First-principles data

A pair made of a substitutional La impurity at the Hf site and a substitutional Ta impurity at the Hf site in baddeleyite-type hafnia (charge -1, spin 1/2, about C1 symmetry, nucleus: O with 3 Hf at 2.07 to 2.34 Å, 1 Ta at 2.25 Å and 1 O at 2.38 Å, 2.25 Å from the atom with the most spin) was studied in PBEsol on HSE06 geometries (remark: the sign means little, as η is near 1), where its ¹⁷O quadrupolar coupling constant CQ equals 1.30 MHz.